Computed values

We ran r²SCAN on a neutral zinc antisite on the scandium site (Zn<sub>Sc</sub>) in tetragonal Mg<sub>4</sub>ScZn<sub>5</sub> [P4/mmm, no. 123] (40-atom cell, from the pure elements) and found that its defect formation energy is 1.1 eV.
We ran r2SCAN+D3(BJ)-ATM on a neutral phosphorus vacancy (V<sub>P</sub>) (site 1 of 6) in trigonal GaAlBP<sub>3</sub> [P3m1, no. 156] (48-atom cell, from the pure elements) and found that its defect formation energy is 3.6 eV.
We ran PBEsol on a neutral germanium antisite on the tin site (Ge<sub>Sn</sub>) in hexagonal SnGe<sub>2</sub>C [P-6m2, no. 187] (32-atom cell, from the pure elements) and found that its defect formation energy is 0.4 eV.
We ran optB88-vdW on a neutral Pd-on-Zr antisite (12-fold site) in Zr6PdTe2 [P31m] (27-atom cell, from the pure elements) (remark: doubtful: it includes the strain energy of another functional's geometry) and found that its defect formation energy is 0.1 eV.
We ran r²SCAN on a neutral oxygen interstitial (O<sub>i</sub>) in cubic Fe<sub>4</sub>RhPt [F-43m, no. 216] (24-atom cell, from the pure elements) and found that its defect formation energy is 0.6 eV.
When a neutral aluminum antisite on the indium site (Al<sub>In</sub>) (site 2 of 4) in orthorhombic In<sub>7</sub>AlSb<sub>8</sub> [Amm2, no. 38] (32-atom cell, from the pure elements) is calculated with HSE06 (remark: doubtful: it includes the strain energy of another functional's geometry), the defect formation energy is -0.1 eV.
We ran PET-OMat-S (machine-learned potential) on a neutral vanadium antisite on the molybdenum site in hexagonal MoVS<sub>2</sub>Se<sub>2</sub> [P-6m2, no. 187] (24-atom cell, from the pure elements) (remark: doubtful: it includes the strain energy of another functional's geometry) and found that its defect formation energy is -0.1 eV.
We ran LDA on a neutral Ga-on-Sb antisite (next to 1 Ga and 3 In) in In4Ga2As3Sb3 [P1] (36-atom cell, from the pure elements) (remark: doubtful: it includes the strain energy of another functional's geometry) and found that its defect formation energy is 1.2 eV.
When a neutral Mg interstitial in MgMnCr4Se8 [F-43m] (28-atom cell, from the pure elements) is calculated with PBEsol, the defect formation energy is 0.1 eV.
We ran HSE06+D3(BJ) on a neutral tin vacancy (Vac<sub>Sn</sub>) in trigonal VSnS<sub>3</sub>Te [P3m1, no. 156] (24-atom cell, from the pure elements) (remark: doubtful: it includes the strain energy of another functional's geometry) and found that its defect formation energy is 6.7 eV.
When a neutral Sb vacancy in AuSb [Fm-3m] (32-atom cell, Sb-rich) is calculated with PBEsol, the defect formation energy is 1.4 eV.
When a neutral Cu vacancy in Ba3Pt7Cu2 [R-3m] (36-atom cell, from the pure elements) is calculated with vdW-DF2 (remark: doubtful: it includes the strain energy of another functional's geometry), the defect formation energy is -0.1 eV.
We ran r²SCAN on a neutral selenium vacancy (V<sub>Se</sub>) (next to 1 Ag and 3 Cd) in monoclinic AgCd<sub>2</sub>GaSe<sub>4</sub> [Cm, no. 8] (32-atom cell, from the pure elements) and found that its defect formation energy is 2.0 eV.
When a neutral platinum antisite on the silver site (Pt<sub>Ag</sub>) (next to 8 Ag and 4 Pt) in monoclinic Pt<sub>7</sub>Ag<sub>5</sub> [P2/m, no. 10] (24-atom cell, Pt-rich) is calculated with PET-OMat-S (machine-learned potential), the defect formation energy is 0.2 eV.
We ran optB88-vdW on a neutral sulfur vacancy (V<sub>S</sub>) (site 2 of 4) in trigonal MgCd<sub>5</sub>S<sub>4</sub>Te<sub>2</sub> [P3m1, no. 156] (36-atom cell, from the pure elements) (remark: doubtful: it includes the strain energy of another functional's geometry) and found that its defect formation energy is 2.8 eV.
When a neutral Si vacancy (next to 2 Co, 2 Fe and 1 Si) in Y2FeCo3Si4 [P-4m2] (40-atom cell, from the pure elements) is calculated with r2SCAN+rVV10 (remark: doubtful), the defect formation energy is 3.4 eV.
We ran r²SCAN on a neutral aluminum antisite on the indium site (Al<sub>In</sub>) (site 2 of 3) in trigonal In<sub>3</sub>Al<sub>5</sub>N<sub>6</sub>P<sub>2</sub> [P3m1, no. 156] (64-atom cell, from the pure elements) and found that its defect formation energy is -2.8 eV.
We ran PBEsol on a neutral selenium vacancy (V<sub>Se</sub>) (next to 2 Ag and 2 Sn) in monoclinic Ag<sub>2</sub>SnSe<sub>3</sub> [Cm, no. 8] (36-atom cell, from the pure elements) and found that its defect formation energy is 1.6 eV.
When a neutral Ca-on-Y antisite in CaYPt2 [P4/mmm] (32-atom cell, from the pure elements) is calculated with HSE06 (remark: doubtful: it includes the strain energy of another functional's geometry), the defect formation energy is 0.9 eV.
When a neutral oxygen interstitial (O<sub>i</sub>) in tetragonal PdAu<sub>6</sub>Cu [P4/mmm, no. 123] (32-atom cell, from the pure elements) is calculated with HSE06 (remark: doubtful: it includes the strain energy of another functional's geometry), the defect formation energy is 1.8 eV.
We ran rVV10 on a neutral selenium vacancy (V<sub>Se</sub>) (site 5 of 5) in monoclinic Nb<sub>2</sub>Se<sub>9</sub> [C2/c, no. 15] (44-atom cell, Se-rich) and found that its defect formation energy is 0.8 eV.
When a neutral antimony vacancy (V<sub>Sb</sub>) (site 1 of 2) in trigonal MgSb<sub>4</sub>Te<sub>7</sub> [P-3m1, no. 164] (48-atom cell, from the pure elements) is calculated with r2SCAN+D3(BJ), the defect formation energy is 1.9 eV.
When a neutral hydrogen vacancy (V<sub>H</sub>) (site 2 of 2) in trigonal CaH<sub>2</sub>CdO<sub>2</sub>Cl<sub>2</sub> [P3m1, no. 156] (32-atom cell, from the pure elements) is calculated with PBEsol, the defect formation energy is 3.2 eV.
We ran SG4 on a neutral N interstitial in Pt2Cu3 [Pm] (30-atom cell, Cu-rich) (remark: doubtful: it includes the strain energy of another functional's geometry) and found that its defect formation energy is 2.2 eV.